ScNi2In2(11-20) surface (P-3m1), ISPIN = 1
functional: r2SCAN+rVV10
WF: 4.15 eV

sodium orthovanadate (Na3VO4) (I-42m)
functional: r2SCAN
high-frequency dielectric constant ε∞ (r2SCAN): 2.57

K3Pt4Pb4 (I-43m)
functional: Meep, on r2SCAN
WGP ER (λ = 248 nm): 15.9 dB
248 nm transmittance as a wire-grid polarizer: 40 %

BaPo (Fm-3m)
functional: a thermal average over PBEsol's bands (fitted to HSE06's, with spin-orbit coupling)
m*h,cond (HSE06 bands): 0.394 mₑ